- Ti(NMe2)4 adsorbed on bare θ-TaN(0001), ending in Ta, coverage 1.12 per nm², intact: vdW-DF2 (remark: the surface is metastable, as it has a lower form; at best metastable, as a reacted form is lower in r2SCAN+rVV10) shortest bond from adsorbate N to surface Ta 2.35 angstrom